Formula & Space group & Case & Theory & Remark & Highest zone-center phonon frequency [cm-1] \\
\hline
MoTaW$_5$ & Fmm2, No. 42 & - & EAM (force field) & without LO-TO splitting & 254 \\
Co$_2$Mg$_3$Y$_4$ & P2/m, No. 10 & - & PBEsol & without LO-TO splitting & 254 \\
Co$_2$Ga$_2$Sn & P$\bar{3}$m1, No. 164 & - & PET-OMat-S (machine-learned potential) & without LO-TO splitting & 262 \\
tetrataenite (FeNi) & - & under 2 GPa & PBEsol & without LO-TO splitting & 306 \\
Fe$_2$Mn$_3$Pd & P3m1, No. 156 & - & PET-OMat-S (machine-learned potential) & not the ground state; without LO-TO splitting & 254 \\
YNi2Cd & P63/mmc & - & PET-OMat-S (machine-learned potential) & without LO-TO splitting & 191 \\
Mo$_3$Ni$_5$ & Pmm2, No. 25 & - & PET-OMat-S (machine-learned potential) & without LO-TO splitting & 254 \\
CCuNO & P6$_3$mc, No. 186 & - & PBEsol & without LO-TO splitting & 2394 \\
TaNi & Pm-3m & - & HSE06 & without LO-TO splitting & 130 \\
CrN$_2$NbW$_2$ & P4mm, No. 99 & - & MACE-MPA-0 (machine-learned potential) & without LO-TO splitting & 547 \\
C$_{10}$H$_{10}$Cl$_2$CdN$_6$O$_2$ & P$\bar{1}$, No. 2 & - & PET-OMat-S+D3(BJ) (machine-learned potential) & without LO-TO splitting & 3445 \\
CoIr$_2$W & Ama2, No. 40 & - & PBEsol & without LO-TO splitting & 234 \\
Hg$_4$SSe$_2$Te & P$\bar{4}$m2, No. 115 & - & r2SCAN & without LO-TO splitting & 220 \\
Bi$_4$SSc$_6$Se & C2, No. 5 & - & PET-MAD-S 1.6 (machine-learned potential) & without LO-TO splitting & 238 \\
Ag$_2$CdCu$_2$InSc$_2$ & P$\bar{4}$m2, No. 115 & - & PBEsol & without LO-TO splitting & 221 \\
NaNbO$_2$ & P$\bar{6}$m2, No. 187 & - & HISS+SOC & without LO-TO splitting & 668 \\